DFT results

Crystal, System, Method, Remark, Result
H_i near the nitrided SiO2/4H-SiC(11-20) interface, "3.7 Å into 4H-SiC from interface 1, bonded to 1 C + 1 Si at charge +1 and to 3 Si at charge -1", hybrid DFT (HSE06), one site in one model; a metastable level; this method missed its lab check; includes rebonding, vertical level above valence band of 4H-SiC (charge 0 to -1) 3.33 eV; relaxation energy after the vertical transition (charge 0 to -1) 2.08 eV; vertical level above valence band of 4H-SiC (charge -1 to 0) 0.59 eV; relaxation energy after the vertical transition (charge -1 to 0) 0.67 eV; mass-weighted displacement ΔQ between the charge states (0/-1) 4.6 amu^½ Å
interstitial carbon close to the interface of Al2O3 with the (0001) face of 4H-SiC, "2.8 Å into the amorphous Al2O3 from interface 1, the Si face, (0001), of 4H-SiC against Al2O3, bonded to 1 Al + 2 O at charge +2, bonded to 2 Al + 1 H + 1 O at charge -2", hybrid DFT (HSE06), one site in one model; its rebonding leaves an atom further out short of a bond; the defect moves or rebonds away from this site; this method missed its lab check, vertical level above valence band of 4H-SiC (charge -1 to 0) 0.89 eV; relaxation energy after the vertical transition (charge -1 to 0) 0.98 eV; mass-weighted displacement ΔQ between the charge states (0/-1) 2.2 amu^½ Å